compound  symmetry  method  theoretical band gap [eV]
ordered CuIn0.5Al0.5Te2  I-42m  DFT (PBEsol)  0.30